Formula & System & Functional & Shortest Mo–Mo bond [Å] & Mo-Mo bond length (max) [Å] & Surface–adsorbate Mo–N bond length [Å] \\
\hline
adsorbate-free Mo(110) & surface Mo atom (bonded to 10 Mo, and to N of the adsorbate; 0.1 Å above the adsorbate-free surface's top heavy atom) beside intact adsorbed SiMe3(NHSiMe3), 0.89 nm⁻² coverage & r2SCAN+rVV10 & 2.73 & 3.18 & 2.61 \\